First-principles data

Ag₅Al₂Ni in P4/mmm, (110) surface, no spin by r²SCAN -> electron work function 4.36 eV
niobium diarsenide in C2/m, (401̄) surface by r²SCAN -> electron work function 4.99 eV
Ag₄Ba₃Ga₄ in Immm, (101) surface by r²SCAN -> electron work function 2.36 eV
B₃Sc in P6/mmm, (303̄2) surface by r²SCAN -> electron work function 2.62 eV
TbScSe2 in C2/m, (201) surface by r²SCAN -> electron work function 3.16 eV
GeTc₃ in P6₃/mmc, (0001) surface by r²SCAN -> electron work function 4.60 eV
Ag₆MgY₂ in I4/mmm, (114) surface by r²SCAN -> electron work function 3.42 eV
IrNb₆Si in Pm3̄, (211) surface by r²SCAN -> electron work function 3.98 eV
Mg3Nb6O11 in P-3m1, (0001) surface by r2SCAN+rVV10 -> electron work function 3.28 eV
Re2IrAl2 in I4/mmm, (105) surface by r²SCAN -> electron work function 5.08 eV
BHf₃P₃Sc₂ in P6₃/mcm, (0001) surface by GGA-PBEsol -> electron work function 2.90 eV
YNiAlSi in Cmcm, (101) surface, no spin by r²SCAN -> electron work function 4.02 eV
GeSi₅TaW₂ in C2, (201) surface by r²SCAN -> electron work function 4.40 eV
ordered Cs₀.₅Na₃.₅Br in P4/mmm, (001) surface by r2SCAN+rVV10 -> electron work function 2.15 eV
CScSiTc₂ in Cmcm, (130) surface by r²SCAN -> electron work function 4.06 eV
CuFSe in P1̄, (012) surface by r²SCAN -> electron work function 5.40 eV
Ta2NbRu3 in Pmma, (311) surface by r²SCAN -> electron work function 4.49 eV
Nb3W in Fm-3m, (211) surface by r²SCAN -> electron work function 3.82 eV
BBeTa in C2/m, (201) surface by r²SCAN -> electron work function 4.57 eV
Cd₂Co₂In₃Sc₄ in P2/m, (101̄) surface by r²SCAN -> electron work function 4.21 eV
AlRu₂Sc₄Zn in P4/mmm, (211) surface by r²SCAN -> electron work function 3.41 eV
S₂Zr₉ in P2₁/c, (010) surface by r²SCAN -> electron work function 3.38 eV
Na₂PdSn in F4̄3m, (100) surface by r²SCAN -> electron work function 2.92 eV
BaO₃Ta in Pm3̄m, (100) surface, another cut by r²SCAN -> electron work function 1.91 eV
BaPd₅Sb₄ in P4/n, (210) surface by r²SCAN -> electron work function 4.26 eV
Pt₅Te₆ in R3̄m, (0001) surface by r2SCAN+rVV10 -> electron work function 4.77 eV
Ag₂Na₄O in I4/mmm, (110) surface by r²SCAN -> electron work function 2.17 eV
AgGaMg in Pnma, (100) surface by r²SCAN -> electron work function 3.81 eV
Al₃Co in P6₃/mmc, (101̄3) surface, no spin by r²SCAN -> electron work function 4.40 eV
MnFeCo2 in Fm-3m, (331) surface by r²SCAN -> electron work function 4.32 eV
B₅BeZr₃ in P6̄m2, (112̄6) surface by r²SCAN -> electron work function 3.76 eV
Al₂LiSc in Fm3̄m, (311) surface by r2SCAN+rVV10 -> electron work function 3.58 eV